* Hg4Na6Rb [P-6m2, hexagonal]: r2SCAN absorptive part of the interband relative permittivity at 0.5 eV 76, absorptive part of the interband relative permittivity at 0.75 eV 54, absorptive part of the interband relative permittivity at 1 eV 39, absorptive part of the interband relative permittivity at 1.25 eV 23, absorptive part of the interband relative permittivity at 1.5 eV 16, absorptive part of the interband relative permittivity at 2 eV 6.0
* C7H4OBr2 [P21/m, monoclinic]: r2SCAN+rVV10 conduction-band effective mass 4.00 m_e